According to r2SCAN, a freestanding sheet of InBiSb₂Te₆ has a lattice constant a of 4.304 Å, a cell length b of 7.475 Å and a vertical distance between the top and bottom atoms of 7.361 Å.
At the PBEsol level, HfCoAl [P31m] shows a DOS within ~0.4 eV of EF of 0.701 states/eV per atom.
At the HSE06 level, a Ru₅TaSi₄(110) slab [#123] (4.1 Å slab) (remark: doubtful: it includes the strain energy of another functional's geometry) shows a γ_surf of 2.28 J m⁻².
According to AM05, a double perovskite CoFeLa₂O₆(11-20) slab [#148] (10.9 Å slab) has a maximum local spin moment of 3.404 μ_B.
At the r2SCAN level, a neutral Re-on-Li antisite (Re_Li) in ReLiO₃ [#161] (40-atom simulation cell, with respect to the elemental phases) (remark: doubtful) shows an E_form of 4.33 eV.
According to BEEF-vdW, a (100) film of Ca2Au2Zn (about 11 Å thick (on the ordered crystal's own axes), with Ba for the outermost Ca) has a vacuum work function of 2.56 eV.
At the r2SCAN level, substitutional vanadium on the Ta site (site 2 of 2) in WNbTa₂Si₈ [#10] (1 of 8 replaced) shows a DOS within ~0.4 eV of EF of 0.234 states/eV per atom.
According to HSE06, a neutral Hf-on-Sn antisite (Hf_Sn) in a sheet of PtSnHfSe₆ (36-atom simulation cell, with respect to the elemental phases) has an E_form of -3.41 eV.
At the HSE06 level, AgPd₃La₂P₄ [#115] shows a heat of formation of -1.03 eV/atom.
According to HSE06, Cl substituting for Te (next to 2 V and 1 Zr) in a sheet of Zr2VS4Te2 (1 in 6) (remark: doubtful: it includes the strain energy of another functional's geometry) has a substitutional energy of -1.87 eV.
According to PBEsol, AgLiTl₂I₂Cl₂ [#25] has an ε∞ (isotropic average) of 5.210 and a long-wavelength index of refraction (isotropic average) of 2.283.
At the r2SCAN+rVV10 level, Co substituting for P (site 2 of 2) in CdP2 [Pna21] (1 in 16) shows a substitutional energy of 2.80 eV.
At the HSE06 level, a CsCNSe(100) slab [#62] (8.1 Å slab) shows an electron affinity (EA) of 1.29 eV.
At the GLLB-SC level, a freestanding sheet of Sn₃S₄Se₂ [#12] (2 monolayers) (remark: doubtful) shows a conduction-band effective mass of 0.37 m₀.
According to HSE12, a barium metastannate(11-20) slab [#148] (11.4 Å slab) has an electron affinity (EA) of 2.23 eV. In the lab, BaSnO3 (Pm-3m) shows an electron affinity of 3.91 eV.
According to PBEsol+DMFT, Nb substituting for Ti in TiVMo2O6 [R3] (1 in 4) has a long-time d-shell moment in the paramagnet (maximum over sites) of 2.069 μ_B and a max. instantaneous d moment of 2.474 μ_B.